{"formula": "PdAu", "sg": "Pmma", "xc": "PBEsol+DMFT", "largest local d moment surviving at long times in the paramagnet [Bohr magnetons]": 0.023, "maximum equal-time d-shell moment [Bohr magnetons]": 0.629, "quasiparticle mass enhancement": 1.046}
{"formula": "CoNi2Cu2Al5", "sg": "P4mm", "case": "Zn at the Al position (next to 6 Al, 4 Co and 4 Cu), 1 out of 20", "xc": "DFT (r2SCAN)", "remark": "doubtful", "M_tot per cell [Bohr magnetons]": 2.393}
{"formula": "Ti3NbAl6Pt6", "sg": "Pmm2", "xc": "DFT-PBEsol", "ΔEf [eV per atom]": -0.7}
{"formula": "V4CuNi3", "sg": "Fmm2", "xc": "SevenNet-l3i5 (machine-learned potential)", "ΔEf [eV per atom]": -0.1}
{"formula": "TaMn4Al3(110)", "sg": "P4/mmm", "case": "thickness t = 10.6 Å", "xc": "DFT-PBEsol", "surface energy σ [J m⁻²]": 2.2}
{"formula": "Rb4KI5", "sg": "Immm", "case": "neutral Rb vacancy (site 2 of 2), calculated in a cell of 30 atoms", "xc": "DD-r2SCANH", "remark": "doubtful: the k-mesh, or the interpolation on it, may be too coarse", "calculated widest band gap in the vicinity of the Fermi level [eV]": 5.356}
{"formula": "Hf4TiN4(001)", "sg": "I4/m", "case": "thickness t = 4.5 Å", "xc": "DFT-PBEsol", "density of states within about 0.2 eV of the Fermi energy [states/eV per atom]": 0.433}
{"formula": "Sr3RhN3", "sg": "P63/m", "case": "(0001) surface, 5.3 Å film", "xc": "r2SCAN+SOC", "surface energy σ [J m⁻²]": 0.7}
{"formula": "Ba2GaAl4Si3", "sg": "P-4m2", "case": "neutral Ba vacancy, 30-atom supercell, elemental reference states", "xc": "hybrid DFT (HSE06)", "remark": "doubtful: it includes the strain energy of another functional's geometry", "formation energy [eV]": 2.4}
{"formula": "MgPd3Cu2", "case": "(10-10) film, ~7 Å thick ({211} of the parent cubic lattice), outermost Cu replaced by Ni", "xc": "DFT (r2SCAN)", "remark": "doubtful: the cell isn't fully relaxed", "density of states within about 0.2 eV of the Fermi energy [states/eV per atom]": 0.442, "near-EF spin polarization [%]": -39.43, "highest spin moment of any atom [Bohr magnetons]": 1.181}
{"formula": "InCdGaF6", "sg": "P312", "case": "O substituting for F, 1 in 18", "xc": "DFT (r2SCAN)", "lattice parameter a [angstrom]": 5.570, "unit cell dimension c [angstrom]": 5.402, "average nearest-neighbor distance at the doped site [angstrom]": 1.878, "change in cell volume per atom [%]": -4.921}
{"formula": "Nb2Co3Cu(010)", "sg": "Ama2", "case": "thickness t = 4.1 Å", "xc": "DFT (r2SCAN)", "net spin moment [μB/atom]": 0.7}
{"formula": "Ca2Ni(001)", "sg": "Cmcm", "case": "thickness t = 9.9 Å", "xc": "DFT-PBEsol", "work function φ [eV]": 2.7}
{"formula": "Cd4ZnS5(010)", "sg": "Imm2", "case": "thickness t = 10.2 Å", "xc": "BEEF-vdW", "remark": "doubtful: it includes the strain energy of another functional's geometry", "surface energy σ [J m⁻²]": 0.4}
{"formula": "NaSrTa2O6", "sg": "Cmmm", "case": "neutral O vacancy (site 3 of 3), 30-atom cell", "xc": "DFT (r2SCAN)", "remark": "doubtful: a label or description may not fit the structure that was computed", "average outward displacement of the defect's nearest neighbors [angstrom]": -0.066, "greatest distance moved by any host atom [angstrom]": 0.423}
{"formula": "CaMgF4", "sg": "C2/c", "case": "neutral Cu in an interstitial position, 24-atom supercell, elemental reference states", "xc": "r2SCAN+D3(BJ)", "remark": "doubtful: it includes the strain energy of another functional's geometry", "formation energy [eV]": 5.2}
{"formula": "BaZn2B2O6", "sg": "P-1", "case": "Al at the Zn position, 1 out of 6", "xc": "DFT (r2SCAN)", "lattice parameter a [angstrom]": 4.964, "b-axis lattice constant [angstrom]": 5.063, "unit cell dimension c [angstrom]": 6.938, "⟨dNN⟩ (dopant site, 4-fold coordination) [angstrom]": 1.756, "change in cell volume per atom [%]": -0.590}
{"formula": "In2STe2", "sg": "Fdd2", "case": "neutral Ne in an interstitial position, 30-atom supercell, elemental reference states", "xc": "hybrid DFT (HSE06)", "formation energy [eV]": 0.1}
{"formula": "Lu5SbTeO12", "sg": "P1", "xc": "rev-vdW-DF2", "ΔEf [eV per atom]": -3.0}
{"formula": "Nb5Au2", "sg": "I4/mmm", "xc": "optB88-vdW", "density of states within about 0.4 eV of the Fermi energy [states/eV per atom]": 0.921}
{"formula": "LaRuFeSi2(100)", "sg": "I-4m2", "case": "thickness t = 4.1 Å", "xc": "DFT-PBEsol", "average nearest-neighbour interatomic distance [angstrom]": 2.432, "slab thickness between the outermost nuclei [angstrom]": 2.803, "shortest interatomic contact [angstrom]": 2.313}
{"formula": "TiPt5(100)", "sg": "Cmmm", "case": "thickness t = 3.9 Å", "xc": "DFT (r2SCAN)", "average nearest-neighbour interatomic distance [angstrom]": 2.590, "slab thickness between the outermost nuclei [angstrom]": 1.908, "shortest interatomic contact [angstrom]": 2.548}
{"formula": "Tl2PdFBr3", "sg": "Amm2", "case": "S at the Br position (site 1 of 2), 1 out of 12", "xc": "SevenNet-l3i5 (machine-learned potential)", "remark": "doubtful: it includes the strain energy of another functional's geometry", "substitutional energy [eV]": 1.2}
{"formula": "cubic CaSiO3 perovskite", "sg": "Pm-3m", "case": "Sn substituting for Si, 1 in 8", "xc": "r2SCAN+rVV10", "remark": "doubtful: it includes the strain energy of another functional's geometry", "substitutional energy [eV]": 4.7}
{"formula": "potassium hexabromoiridate(IV) (K2IrBr6)", "sg": "C2/m", "case": "(001)-oriented surface, thickness t = 17.8 Å", "xc": "SevenNet-0 (machine-learned potential)", "surface energy σ [J m⁻²]": 0.1}
{"formula": "Sr2Zn2GeSn", "sg": "P-6m2", "case": "Al substituting for Ge, 1 in 4", "xc": "hybrid DFT (HSE06)", "remark": "doubtful: it includes the strain energy of another functional's geometry", "substitutional energy [eV]": 1.1}
{"formula": "Ca3Mg2Al(110)", "sg": "P4/mmm", "case": "thickness t = 10.8 Å", "xc": "hybrid DFT (HSE06)", "work function φ [eV]": 3.1}
{"formula": "Al3NP2", "sg": "P3m1", "case": "neutral Al vacancy (site 6 of 6), 48-atom supercell, elemental reference states", "xc": "TM", "remark": "doubtful: it includes the strain energy of another functional's geometry", "formation energy [eV]": 4.9}
{"formula": "ZrTiCo2Ni12", "sg": "I4/mmm", "xc": "PBEsol+DMFT", "largest local d moment surviving at long times in the paramagnet [Bohr magnetons]": 1.497, "maximum equal-time d-shell moment [Bohr magnetons]": 1.815}
{"formula": "Cu2ZnI4", "sg": "I-42m", "case": "(101) surface, 15.9 Å film", "xc": "hybrid DFT (HSE06)", "average nearest-neighbour interatomic distance [angstrom]": 2.596, "slab thickness between the outermost nuclei [angstrom]": 15.16, "shortest interatomic contact [angstrom]": 2.535}
{"formula": "KNaAsH", "sg": "P3m1", "xc": "DD-RSH-CAM", "calculated Eg [eV]": 1.8}
{"formula": "Cs3MoO3F3", "sg": "R3", "case": "W at the Mo position, 1 out of 4", "xc": "DFT-PBEsol", "remark": "doubtful: two programs disagree under PBEsol", "substitutional energy [eV]": -0.8}